Crystal & Space group & Functional & Remark & Enthalpy of mixing ΔH_mix from the Pbca end members TiO2 and VO2 [meV/atom] \\
\hline
Ti5V3O16 & P1, #1 & HSE06 & doubtful: it includes the strain energy of another functional's geometry & 6.627 \\
TiV7O16 & P1, #1 & HSE12s & doubtful: it includes the strain energy of another functional's geometry & 2.931 \\